DFT results

compound; symmetry; method; remark; result; experiment
Sb2STe2; C2/m; PET-MAD-S 1.6+D3(BJ) (machine-learned potential); -; "isotropic shear modulus μ (Hill approximation) 17.29 GPa; Hill-averaged Young's modulus 43.27 GPa"; -
Ti8C3N; C222; MACE-MPA-0 (machine-learned potential); -; "isotropic shear modulus μ (Hill approximation) 95.36 GPa; Hill-averaged Young's modulus 240.2 GPa; highest zone-center phonon frequency of the computed cell 603.8 1/cm; ΔE_mix vs. I41/amd Ti2N and I41/amd Ti2C 5.247 meV per atom"; -
Ba3CdGe4Si; Cm; PET-MAD-S 1.6 (machine-learned potential); -; "isotropic shear modulus μ (Hill approximation) 25.68 GPa; Hill-averaged Young's modulus 64.37 GPa; highest zone-center phonon frequency of the computed cell 272.5 1/cm"; -
MnZn3S4; Pm-3m; PET-OMat-S (machine-learned potential); -; "isotropic shear modulus μ (Hill approximation) 39.65 GPa; Hill-averaged Young's modulus 102.4 GPa; highest zone-center phonon frequency of the computed cell 259.4 1/cm; ΔE_mix vs. Fm-3m MnS and Fm-3m ZnS -10.18 meV per atom; Voigt-Reuss-Hill Poisson ratio ν_VRH 0.291; polycrystalline P-wave velocity 5.351 km/s"; -
ordered Sn0.375Si0.625; P-43m; GFN1-xTB (tight binding); -; "isotropic shear modulus μ (Hill approximation) 25.66 GPa; Hill-averaged Young's modulus 68.88 GPa; highest zone-center phonon frequency of the computed cell 436.5 1/cm; alloy formation energy referenced to the Fd-3m phases of silicon and tin 144.7 meV per atom"; -
WTiIr2O8; Immm; PET-OMat-S (machine-learned potential); -; "isotropic shear modulus μ (Hill approximation) 93.00 GPa; Hill-averaged Young's modulus 246.9 GPa; Voigt-Reuss-Hill Poisson ratio ν_VRH 0.328; polycrystalline P-wave velocity 6.286 km/s; isotropic aggregate V_S 3.183 km/s; elastic Debye temperature θ_D 474.5 K"; -
CuNi3Al4; Im-3m; EAM (force field); -; "isotropic shear modulus μ (Hill approximation) 20.64 GPa; Hill-averaged Young's modulus 56.84 GPa; highest zone-center phonon frequency of the computed cell 327.9 1/cm; ΔE_mix vs. Pm-3m NiAl and Pm-3m CuAl 1.750 meV per atom"; -
TeSe; C2; MACE-MPA-0+D3(BJ) (machine-learned potential); doubtful: it relaxed to a cell whose proportions differ from the given one's by over 8%; "isotropic shear modulus μ (Hill approximation) 9.93 GPa; Hill-averaged Young's modulus 26.49 GPa; alloy formation energy referenced to the P3121 phases of tellurium and selenium 0.723 meV per atom; Voigt-Reuss-Hill Poisson ratio ν_VRH 0.334; polycrystalline P-wave velocity 2.526 km/s; isotropic aggregate V_S 1.262 km/s"; -
ordered Mg0.25Zn0.25Cd0.5O; Cmc21; MACE-MPA-0 (machine-learned potential); -; "isotropic shear modulus μ (Hill approximation) 27.97 GPa; Hill-averaged Young's modulus 76.91 GPa; highest zone-center phonon frequency of the computed cell 508.6 1/cm; ΔE_mix vs. Cmc21 MgZn3O4 and Cmc21 MgCd3O4 5.872 meV per atom; Voigt-Reuss-Hill Poisson ratio ν_VRH 0.375; polycrystalline P-wave velocity 5.074 km/s"; -
LaTh2Ir3Cd3; Amm2; PET-OMat-S (machine-learned potential); -; "isotropic shear modulus μ (Hill approximation) 30.56 GPa; Hill-averaged Young's modulus 83.78 GPa; highest zone-center phonon frequency of the computed cell 166.0 1/cm; ΔE_mix vs. P-62m ThIrCd and P-62m LaIrCd -8.457 meV per atom; Voigt-Reuss-Hill Poisson ratio ν_VRH 0.371; polycrystalline P-wave velocity 3.495 km/s"; -
BeZn3S3Se; R3m; PET-MAD-S 1.6 (machine-learned potential); -; "isotropic shear modulus μ (Hill approximation) 37.41 GPa; Hill-averaged Young's modulus 96.19 GPa; C11 128.0 GPa; C12 49.95 GPa; C13 41.07 GPa; C33 154.0 GPa"; -
ordered Sn0.5Ge0.5O2; Cmmm; PBE; -; "isotropic shear modulus μ (Hill approximation) 94.20 GPa; Hill-averaged Young's modulus 239.2 GPa"; -
NbMo3Co8; P-4m2; MACE-MPA-0 (machine-learned potential); -; "isotropic shear modulus μ (Hill approximation) 83.39 GPa; Hill-averaged Young's modulus 220.5 GPa; highest zone-center phonon frequency of the computed cell 301.9 1/cm; ΔE_mix vs. Fd-3m NbCo2 and Fd-3m MoCo2 -6.517 meV per atom"; -
Nb4InC3; P63/mmc; MACE-MPA-0 (machine-learned potential); -; "isotropic shear modulus μ (Hill approximation) 114.5 GPa; Hill-averaged Young's modulus 293.9 GPa; C11 392.5 GPa; C12 149.2 GPa; C13 153.4 GPa; C33 341.2 GPa"; -
ordered ZnS0.4Se0.4Te0.2; R3m; MACE-MPA-0 (machine-learned potential); -; "isotropic shear modulus μ (Hill approximation) 23.70 GPa; Hill-averaged Young's modulus 62.07 GPa; C11 86.62 GPa; C12 40.30 GPa; C13 31.98 GPa; C33 108.2 GPa"; -
CoIrPt4Ni2Si8; Cm; PET-OMat-S (machine-learned potential); -; "isotropic shear modulus μ (Hill approximation) 77.75 GPa; Hill-averaged Young's modulus 204.0 GPa; highest zone-center phonon frequency of the computed cell 454.7 1/cm; ΔE_mix vs. Pm IrPt2NiSi4 and Pm CoPt2NiSi4 -0.068 meV per atom"; -
Hf5Al2C3; R-3m; PET-MAD-S 1.6 (machine-learned potential); -; "isotropic shear modulus μ (Hill approximation) 114.8 GPa; Hill-averaged Young's modulus 271.3 GPa; C11 308.3 GPa; C12 58.25 GPa; C13 79.06 GPa; C33 234.7 GPa"; -
ordered Au2As2.5P0.5; Cm; PET-OMat-S (machine-learned potential); -; "isotropic shear modulus μ (Hill approximation) 20.13 GPa; Hill-averaged Young's modulus 54.62 GPa; highest zone-center phonon frequency of the computed cell 310.8 1/cm; ΔE_mix vs. C2/m Au2P3 and C2/m Au2As3 32.39 meV per atom; Voigt-Reuss-Hill Poisson ratio ν_VRH 0.357; polycrystalline P-wave velocity 3.216 km/s"; -
Fe3Ni2; R-3m; MACE-MPA-0 (machine-learned potential); -; "isotropic shear modulus μ (Hill approximation) 51.34 GPa; Hill-averaged Young's modulus 140.3 GPa; C11 310.9 GPa; C12 142.5 GPa; C13 83.46 GPa; C33 337.1 GPa"; Fe0.60Ni0.40 (alloy, Fm-3m): shear modulus 72 GPa (paramagnetic-state modulus)
Ba4HF3Cl4; I-42m; PET-MAD-S 1.6 (machine-learned potential); -; "isotropic shear modulus μ (Hill approximation) 18.55 GPa; Hill-averaged Young's modulus 48.47 GPa; highest zone-center phonon frequency of the computed cell 827.5 1/cm; ΔE_mix vs. P4/nmm BaFCl and P4/nmm BaHCl -3.232 meV per atom; Voigt-Reuss-Hill Poisson ratio ν_VRH 0.306; polycrystalline P-wave velocity 3.877 km/s"; -
YSc3Pt4Bi4; P-43m; r2SCAN; -; "isotropic shear modulus μ (Hill approximation) 47.40 GPa; Hill-averaged Young's modulus 123.8 GPa; highest zone-center phonon frequency of the computed cell 218.5 1/cm; ΔE_mix vs. F-43m YPtBi and F-43m ScPtBi 8.147 meV per atom; Voigt-Reuss-Hill Poisson ratio ν_VRH 0.305; polycrystalline P-wave velocity 3.940 km/s"; -
ordered In0.5Ga0.5Se0.5Te0.5; R3m; PBE+D3; -; "isotropic shear modulus μ (Hill approximation) 14.92 GPa; Hill-averaged Young's modulus 37.41 GPa; C11 61.81 GPa; C12 17.91 GPa"; -
HfZr2N3; P-3m1; SevenNet-0 (machine-learned potential); -; "isotropic shear modulus μ (Hill approximation) 97.66 GPa; Hill-averaged Young's modulus 261.2 GPa; C11 392.5 GPa; C12 195.9 GPa; C13 217.0 GPa; C33 363.6 GPa"; -
RhCo2Ni2; Immm; MACE-MPA-0 (machine-learned potential); -; "isotropic shear modulus μ (Hill approximation) 102.6 GPa; Hill-averaged Young's modulus 264.4 GPa; highest zone-center phonon frequency of the computed cell 224.1 1/cm; ΔE_mix vs. Immm RhCo4 and Immm RhNi4 3.274 meV per atom; Voigt-Reuss-Hill Poisson ratio ν_VRH 0.288; polycrystalline P-wave velocity 6.018 km/s"; -
ScGa2Al3N6; C2/m; PET-OMat-S (machine-learned potential); -; "isotropic shear modulus μ (Hill approximation) 150.9 GPa; Hill-averaged Young's modulus 368.1 GPa; highest zone-center phonon frequency of the computed cell 690.7 1/cm; ΔE_mix vs. R-3m ScAlN2 and R-3m GaAlN2 3.644 meV per atom"; -
ordered CdTe0.125Se0.875; P3m1; bond-order (force field); -; "isotropic shear modulus μ (Hill approximation) 17.98 GPa; Hill-averaged Young's modulus 47.97 GPa; highest zone-center phonon frequency of the computed cell 226.1 1/cm; ΔE_mix vs. P63mc CdTe and P63mc CdSe 2.830 meV per atom; Voigt-Reuss-Hill Poisson ratio ν_VRH 0.334; polycrystalline P-wave velocity 3.527 km/s"; -
Hf2TiNbO8; I-4m2; MACE-MPA-0 (machine-learned potential); -; "isotropic shear modulus μ (Hill approximation) 71.75 GPa; Hill-averaged Young's modulus 196.8 GPa; highest zone-center phonon frequency of the computed cell 664.7 1/cm; Voigt-Reuss-Hill Poisson ratio ν_VRH 0.371; polycrystalline P-wave velocity 6.519 km/s; isotropic aggregate V_S 2.951 km/s"; -
Pd; Fm-3m; PET-OMAD-S (machine-learned potential); -; "isotropic shear modulus μ (Hill approximation) 32.33 GPa; Hill-averaged Young's modulus 92.17 GPa; C11 219.8 GPa; C12 198.9 GPa; C44 65.59 GPa; Voigt-Reuss-Hill Poisson ratio ν_VRH 0.425"; shear modulus 46.15 GPa (cubic, 298 K), Young's modulus 112 GPa (fcc, 298 K), C11 222.13 GPa (single crystal, 293 K, ultrasonic), C12 176 GPa (cubic, single crystal, 298 K, adiabatic), C44 71.7 GPa (fcc, 298 K), Poisson's ratio 0.394 (fcc, 298 K, annealed)
SiSe2 (silicon diselenide); I-42d; PBE; -; "isotropic shear modulus μ (Hill approximation) 14.33 GPa; Hill-averaged Young's modulus 34.52 GPa; C11 38.97 GPa; C12 -1.58 GPa; C13 17.93 GPa; C33 35.53 GPa"; -
ordered Sn0.5Ge0.5Sb2Te4; Cm; MACE-MPA-0+D3(BJ) (machine-learned potential); -; "isotropic shear modulus μ (Hill approximation) 16.39 GPa; Hill-averaged Young's modulus 43.35 GPa"; -
ordered Li2CdSi0.5Ge0.5O4; C2; MACE-MPA-0+D3(BJ) (machine-learned potential); -; "isotropic shear modulus μ (Hill approximation) 31.62 GPa; Hill-averaged Young's modulus 83.77 GPa; highest zone-center phonon frequency of the computed cell 860.0 1/cm; ΔE_mix vs. C2221 Li2CdGeO4 and C2221 Li2CdSiO4 -0.042 meV per atom"; -
ordered Sn0.05Ge0.05Si0.9; Cm; GFN1-xTB (tight binding); -; "isotropic shear modulus μ (Hill approximation) 43.24 GPa; Hill-averaged Young's modulus 110.2 GPa; highest zone-center phonon frequency of the computed cell 452.5 1/cm; ΔE_mix vs. Cm GeSi9 and Cm SnSi9 -19.78 meV per atom; Voigt-Reuss-Hill Poisson ratio ν_VRH 0.274; empirically predicted hardness H_V 6.530 GPa"; -